Relaxed structures from a DFT study of the aqueous cleavage of the Si-O bond of Si(OH)3-OH by water (helped by ethylenediamine); 3 further explicit waters

They can include metastable forms and fragments. Learned potentials proposed many of the starting structures.

The reactants' complex (2 C, 20 H, 2 N, 8 O and 1 Si atoms, singlet), relaxed in B3LYP-D4 in a continuum of water:
33
pbc="F F F"
O -1.064 2.838 -1.56
Si -1.045 1.672 -0.38
O -2.378 1.958 0.554
O 0.264 1.89 0.609
O -1.015 0.233 -1.069
O 0.378 -0.168 -3.3
N 0.625 -1.483 0.246
C 2.032 -1.631 -0.217
C 2.923 -0.467 0.181
N 2.505 0.81 -0.416
O -2.758 -1.563 -0.235
O 0.039 -0.009 2.701
O -2.702 -0.295 2.165
H -1.001 3.761 -1.274
H -2.58 1.26 1.218
H 1.125 1.499 0.223
H 0.052 -0.79 -0.327
H -0.171 0.015 -2.484
H -0.107 0.251 -4.025
H 0.56 -1.16 1.233
H 0.132 -2.381 0.187
H 2.006 -1.755 -1.31
H 2.434 -2.553 0.223
H 2.92 -0.356 1.277
H 3.951 -0.745 -0.113
H 2.452 0.725 -1.435
H 3.217 1.52 -0.23
H -3.602 -1.458 -0.699
H -2.826 -0.87 1.364
H 0.164 0.765 2.108
H -0.929 -0.17 2.662
H -3.453 -0.475 2.75
H -2.147 -0.867 -0.628

The products' complex (2 C, 20 H, 2 N, 8 O and 1 Si atoms, singlet), relaxed in B3LYP-D4 in a continuum of water:
33
pbc="F F F"
O -1.433 0.176 -0.197
Si -1.233 1.369 -1.247
O -2.604 2.285 -1.471
O -0.09 2.441 -0.756
O -1.997 -2.248 -1.021
O -2.253 0.662 2.285
N 0.666 1.988 1.804
C 1.808 1.089 2.02
C 1.92 -0.003 0.966
N 0.739 -0.909 0.951
O -0.848 0.826 -2.761
O 1.391 -0.762 -2.79
O 0.623 -2.839 -1.174
H -1.837 -1.292 -0.739
H -3.39 1.814 -1.785
H 0.237 2.317 0.198
H 0.527 -1.269 1.889
H -1.986 0.475 1.339
H -2.17 -0.19 2.737
H -0.199 1.574 2.167
H 0.805 2.852 2.331
H 1.783 0.621 3.023
H 2.735 1.679 1.966
H 2.009 0.424 -0.043
H 2.811 -0.613 1.165
H 0.901 -1.725 0.331
H -0.136 -0.434 0.553
H -2.449 -2.192 -1.876
H -0.05 0.242 -2.804
H 2.083 -0.285 -2.308
H 1.184 -1.548 -2.227
H -0.37 -2.755 -1.181
H 0.824 -3.772 -1.343

An intermediate (2 C, 20 H, 2 N, 8 O and 1 Si atoms, singlet), relaxed in B3LYP-D4 in a continuum of water:
33
pbc="F F F"
O 0.041 -2.061 1.439
Si 0.608 -2.01 -0.157
O -0.747 -3.09 -0.637
O 1.764 -3.152 -0.652
O 0.06 -0.835 -1.23
O -3.272 -2.551 0.089
N 1.27 1.596 -1.668
C 0.883 2.72 -0.806
C 1.501 2.632 0.58
N 1.029 1.448 1.349
O 1.919 -0.925 0.353
O -2.466 0.014 -0.689
O -1.797 1.392 1.539
H -0.736 -2.626 1.551
H -2.332 -2.801 -0.139
H 1.358 -3.981 -0.941
H -1.556 -0.286 -0.945
H -0.837 -3.173 -1.597
H -3.337 -2.663 1.049
H 0.896 1.744 -2.607
H 2.287 1.567 -1.773
H 1.185 3.697 -1.225
H -0.216 2.732 -0.721
H 1.239 3.531 1.154
H 2.598 2.572 0.518
H 2.501 -1.323 1.015
H 1.383 1.486 2.311
H 1.373 0.53 0.938
H 0.589 0.014 -1.311
H -2.898 -0.817 -0.386
H -0.017 1.424 1.41
H -2.1 0.913 0.72
H -2.174 2.281 1.467

An intermediate (2 C, 20 H, 2 N, 8 O and 1 Si atoms, singlet), relaxed in B3LYP-D4 in a continuum of water:
33
pbc="F F F"
O -1.452 0.138 2.672
Si -1.669 0.494 1.042
O -1.422 -0.718 -0.071
O -3.4 0.309 1.058
O -1.825 2.098 0.517
O -0.996 2.537 -2.069
N 0.99 -1.435 -1.039
C 1.909 -2.305 -0.292
C 2.575 -1.599 0.881
N 1.606 -1.126 1.888
O 0.19 0.871 1.097
O 1.452 1.747 -1.16
O -2.217 0.015 -2.646
H -2.283 -0.1 3.106
H -0.476 -0.964 -0.35
H -3.698 -0.61 1.062
H -2.758 2.344 0.43
H -1.213 3.426 -2.387
H -1.322 2.492 -1.136
H 1.471 -0.584 -1.342
H 0.685 -1.91 -1.89
H 1.338 -3.173 0.08
H 2.715 -2.704 -0.935
H 3.139 -0.724 0.517
H 3.305 -2.295 1.327
H 2.101 -0.81 2.725
H 1.006 -1.898 2.191
H 0.623 1.212 0.271
H 0.782 0.033 1.428
H 0.669 2.13 -1.624
H 2.032 2.502 -0.977
H -1.846 0.92 -2.636
H -2.012 -0.313 -1.74
